DFT results

Q: What does GGA-PBEsol give for a neutral Ca vacancy (V_{Ca}) in CaP2Ru2 (#139) (simulation box of 25 atoms)?
A: The mean density of states in a window of roughly ±0.4 eV centred on E_F is 0.383 states/eV per atom.